Q: What does HSE06 give for BeSi2O5 (Pmmn)?
A: The volume is 8 Å³/atom.

Task: estimate the r2SCAN result for Zr2NiLa4N7 (Immm).
Answer: volume 17 Å³/atom